Formula, Space group, Functional, Result
CaMg3Pd4, "P4/mmm, no. 123", r2SCAN meta-GGA, unscreened free-carrier plasma energy ħω_p 5.65 eV; smallest principal value of unscreened ħω_p 3.81 eV; plasmonic quality factor −ε1/ε2 at 633 nm 0.85; solar absorptance of an opaque sample 25 %; luminous transmittance of a 10 nm thick film 39 %; spectral width of the hyperbolic regime 0.00 eV
Hf2TiO6, "P42/mnm, no. 136", r2SCAN meta-GGA, stiffness coefficient c11 291 GPa; stiffness coefficient c12 199 GPa; stiffness coefficient c13 156 GPa; stiffness coefficient c33 493 GPa; stiffness coefficient c44 111 GPa; stiffness coefficient c66 223 GPa
CaLaFeVO6, Pc, r²SCAN+U, separation of the two highest valence bands in the VBM spin channel 1.06 eV
Ti3Nb2In2, "C2/m, no. 12", r2SCAN meta-GGA, indium 5p occupation number per atom 2.5; mean energy of the filled indium 5p states measured from the Fermi level -2.52 eV
Ti2Pd4Pt, "C2/m, no. 12", r2SCAN meta-GGA, real part of the dielectric constant at a wavelength of 633 nm 11; dielectric loss factor ε″ at 633 nm wavelength 30
SrCaRh2Si2, P4mm, r2SCAN meta-GGA, shear modulus G 36.6 GPa; elastic modulus 85.6 GPa; Poisson coefficient 0.17; calculated density 4.84 g/cm3; bulk modulus 24.4 GPa; universal anisotropy index A^U 5.0
KTlReF6, "P-31c, no. 163", r2SCAN meta-GGA, ab-plane hole mass 5.7 m_e; effective mass of holes in the c direction 5.5 m_e
double perovskite LiBa2IO6, -, r2SCAN meta-GGA, electron effective mass for density of states calculations 0.62 m_e; effective density of states at the conduction band edge at room temperature 1.2e+19 per cm³; spacing of the two lowest CBs 2.70 eV; effective mass of holes 2.6 m_e; hole DOS effective mass 8.2 m_e; Nv at room temperature 5.9e+20 per cm³